| Formula | Space group | System | Theory | Electron work function [eV] |
|---|---|---|---|---|
| Pt$_{2}$BaLi$_{2}$Cs | P4/nmm | (0 0 1)-oriented surface | r2SCAN+rVV10 | 1.85 |
| Cr2NbO6 | P42/mnm | (110) surface | DFT-r2SCAN | 6.06 |
| Pt$_{4}$Si | Cmmm | (1 1 0)-oriented surface | DFT-r2SCAN | 5.10 |
| NiAs-type aluminum arsenide | P6$_{3}$/mmc | (10$\bar{1}$0)-oriented surface | DFT-r2SCAN | 5.42 |